Simulation summary

At the r2SCAN meta-GGA level, FeNi₉Cu₂ (P4/mmm) shows a ρλ along the worst axis of 9.19 ×10⁻¹⁶ Ω m² and a current spin polarisation P of 68 %.

At the r2SCAN meta-GGA level, La₂Ni₂Sn (C2/c) shows a ρλ along the worst axis of 55.0 ×10⁻¹⁶ Ω m².

According to r2SCAN meta-GGA, LaCu₂Zn (R3̄m) has a ρλ along the worst axis of 23.3 ×10⁻¹⁶ Ω m².

At the r2SCAN meta-GGA level, Y₃ZnAl₂ (P3̄m1) shows a ρλ along the worst axis of 23.8 ×10⁻¹⁶ Ω m².